Calculated properties

Pu2AgRbSe4 (space group Cmcm) | r2SCAN+rVV10 | calculated band gap: 0.12 eV
PaFeH6 (space group R-3m) | DFT-HSE06 | calculated band gap: 2.37 eV
C10H10N2O3 (space group P-1) | r2SCAN+rVV10 | calculated band gap: 2.39 eV
BiTaTi6 (space group Amm2) | DFT-r2SCAN | calculated band gap: 0.00 eV